anatase TiO₂ co-doped with 1 Dy on Ti and 1 F on O sites per 8 formula units, lowest-energy ordering found, mechanically free, monoclinic Cm, ideal anatase axes chosen so that a ≤ b / DFT-LDA (remark: not checked against measurements; the anatase cell is probably only metastable) / unit-cell dimension a: 3.743 angstrom / cell length b: 3.777 angstrom / unit cell parameter c: 9.959 angstrom / cell volume divided by the number of formula units: 35.20 Å^3 / largest departure of a unit-cell angle from 90°: 0.8 °
gas-phase reaction AsH2(hmds) → AsH + SiMe3(NHSiMe3), hmds: bis(trimethylsilyl)amido / transition-state theory on PBE0-D3(BJ) (remark: not checked against measurements; the products need a change of spin) / base-10 logarithm of the high-pressure limiting rate constant (in s⁻¹) at 200 °C: -6.4 / base-10 logarithm of the high-pressure limiting rate constant (in s⁻¹) at 300 °C: -3.0 / base-10 logarithm of the high-pressure limiting rate constant (in s⁻¹) at 400 °C: -0.5
hydroxylated hexagonal La2O3(0001), with 10.0 OH per nm², N atom (in C6H18HfN3; bonded to 2 C and Hf; accepting an H bond from O; one of 3 alike) of the adsorbed product of the step O-H* + Hf(NMe2)4 → O-Hf(NMe2)3* + HNMe2, coverage 0.83 per nm² / r²SCAN ΔSCF on r²SCAN+rVV10 geometries (remark: not checked against measurements; one of several forms of this termination; the surface is metastable, as it has a lower form; the product may have lower forms) / initial-state contribution to the N 1s core-level shift relative to N bonded to 2 C and Hf in gas-phase Hf(NMe2)4: -1.13 eV
amorphous In-Ga-Zn-O (In:Ga:Zn = 1:3:6), Zn atom (bonded to 4 O; 3.62 Å from the defect) at interstitial H (charge -1; as H on metal; nearest metals Ga at 1.6 Å, Zn at 2.1 Å, In at 2.7 Å, Zn at 3.2 Å and Ga at 3.3 Å) / LAK on r²SCAN geometries (remark: such values missed their lab check; a learned potential made the glass; usually not the lowest form at this charge; includes a lasting rearrangement of the glass) / ⁶⁷Zn quadrupole coupling constant (C_Q): 33.5 MHz
amorphous In-Ga-Zn oxide (In:Ga:Zn = 1:4:1), O atom (neighbours Ga at 1.97 Å (which has 6 O), Ga at 2.00 Å (5 O), In at 2.11 Å (6 O), In at 2.30 Å (5 O); 3.09 Å from the defect) at an O vacancy (charge +1; the missing O was bonded to 1 In, 2 Ga and 1 Zn; nearest metals In at 2.1 Å, Ga at 2.4 Å, Zn at 2.6 Å, Ga at 2.8 Å and Zn at 3.2 Å) / r2SCAN meta-GGA (remark: a learned potential made the glass; this form is never the stable one in HSE06) / integrated s spin density within the atom's PAW sphere: 0.005 electrons / atomic p spin population (PAW sphere): 0.036 electrons
p(2×2) asymmetric-dimer structure of clean Ge(100), GeCl4 adsorbed, 10 Pa gas pressure, 1.28 nm² cell / transition-state theory on r²SCAN+rVV10 / common logarithm of the fraction of sites occupied by the intact molecule at equilibrium at 250 °C, disregarding reactions: -8.1
Ti substituting for Si in a stack of amorphous SiO₂ sandwiched between TiN(001) electrodes, with 1.7 nm⁻² of excess O, site coordinated to 1 N and 3 O, 2.1 Å from the electrode's surface plane at interface 1, 8.6×10¹³ cm⁻² / HSE06 hybrid DFT (remark: one site in one model; a hybrid's energy for a metal is a doubtful reference; not checked against measurements) / formation energy at the electrode's Fermi level (against hcp Ti and Si): -1.52 eV
PtAl₂ intermetallic in No. 225, (331) facet, outer planes as cut: Al/Pt/Al/Al at depths of 0.0/0.3/0.7/1.4 Å / rev-vdW-DF2 (remark: not checked against measurements) / work function Φ: 4.6 eV
OH-terminated amorphous Ta₂O₅ (4.7 OH nm⁻²), tricarbonyl(trimethylenemethane)ruthenium adsorbed on a full inhibitor layer of ethanol (bound by EtOH + OH* → C2H5O* + H2O; 4.7 per nm²), less one molecule per cell,, 10 Pa gas pressure, 1.27 nm² cell / transition-state theory on rev-vdW-DF2//r²SCAN+rVV10 (remark: not checked against measurements; one patch of a glass that a learned potential made; the slab has a lower form; with estimated vibrations) / common logarithm of the fraction of sites occupied by the intact molecule at equilibrium at 250 °C, disregarding reactions: -9.3
gas-phase reaction Mo(cyclo[CH2CHCHCHCHCHCH])(CO)2 + HOSiH2OSiH2OH → MoH(cyclo[CH2CHCHCHCHCHCH])(OSiH2OSiH2OH)(CO)2, second reactant: a molecular model of a pair of neighbouring silanols; surface modeled: silica / ωB97X-D3(BJ) (remark: a species has a lower, rearranged form) / H–O distance in the product (broken bond): 3.57 angstrom / Mayer bond order of the broken H-O bond in the product: 0.00 / Mo-H distance in the product (new bond): 1.70 angstrom / Mayer bond order (MBO) of the newly formed Mo–H bond in the product: 0.79 / Mo-O distance in the product (new bond): 2.10 angstrom / Mayer bond order (MBO) of the newly formed Mo–O bond in the product: 0.54
isolated F⁰–Sr⁰ atom pair, energetically most favorable electronic state identified / scalar-relativistic r²SCAN / excitation energy from the lowest to the next electron configuration found at 0.25 Å: 0.97 eV / excitation energy from the lowest to the next electron configuration found at 0.3 Å: 0.79 eV / excitation energy from the lowest to the next electron configuration found at 0.35 Å: 0.11 eV / excitation energy from the lowest to the next electron configuration found at 0.4 Å: 0.52 eV / excitation energy from the lowest to the next electron configuration found at 0.45 Å: 0.49 eV / excitation energy from the lowest to the next electron configuration found at 0.5 Å: 0.44 eV
TaPt₃ intermetallic in No. 11, relaxed using the r2SCAN functional, a the shortest axis and c the longest / r²SCAN + spin-orbit coupling + Boltzmann transport with a constant mean free path (remark: the same calculation in r2SCAN missed its lab check; a component's sign depends on the scattering that is assumed; so anisotropic that a polycrystal's value can lie far from the mean) / directional mean of the ordinary Hall coefficient for ω_cτ ≪ 1 at 295 K (R_H < 0 for electrons): -4.88 ×10⁻¹⁰ m³/C
gas-phase reaction [ZnCl(NMe2)]2 → 2 ZnCl(NMe2) / ωB97M(2)//PBE0-D3(BJ) (remark: not checked against measurements) / enthalpy of dissociation at 298 K: 179.2 kJ/mol
the gas-phase dissociative ionization e⁻ + TeH(NHMe) → Te(NHMe)⁺ + H + 2 e⁻ / ωB97M-V//ωB97X-D3(BJ) (remark: not checked against measurements; a ground state's spin is unsure; spin-contaminated) / thermochemical onset at 0 K: 10.32 eV
tetragonal-phase (P4mm) KNbO₃(001) with SrO-terminated SrIrO₃(001) top and bottom contacts shorted together, NbO₂-terminated film of 17 cation planes, cubic perovskite SrIrO₃ electrodes coherently strained to the film, sharp interfaces, monodomain / TASK on r²SCAN+rVV10 geometries (remark: not checked against measurements; sensitive to the k-mesh; carriers spilled into the film in r2SCAN+rVV10, so barriers and fields reflect a pinned band edge, not the interface) / E_⊥ in the film (normal to the film plane, negative if opposing P): -2.3 MV/cm
an isolated pair of neutral Mo and Hf atoms, lowest electronic state found, relative to the separate atoms / scalar-relativistic Hartree-Fock (remark: not checked against measurements; lacks spin-orbit coupling, which matters here) / pair interaction energy at an interatomic distance of 1.8 Å: 5.867 eV / pair interaction energy at an interatomic distance of 2 Å: 3.039 eV / pair interaction energy at an interatomic distance of 2.2 Å: 1.818 eV